Simulation summary

PBE+U gives GaFe3O6 (R3, no. 146) (constrained to the InFe3O6 lattice) a magnetic moment of 0.50 μ_B/atom. GGA-PBE predicts that rhombohedral BaTiO3 (uniaxial [0001] strain of +2%, laterally clamped) has a strain energy per atom of 2.792 meV per atom and a uniaxial stress (+ tensile, − compressive) of 3.519 GPa.